Crystal	Symmetry	System	Method	Remark	Substitutional energy [eV]
Zr₂CrZn	P4/mmm, tetragonal	Ti-for-Cr substitution (Ti(Cr)), 1 out of 8	r2SCAN+rVV10	doubtful	-2.31